Calculated properties

* Pd3Ni3Na4 in Cm, #8: LDA (remark: doubtful: it includes the strain energy of another functional's geometry) E_f 0.3 eV atom⁻¹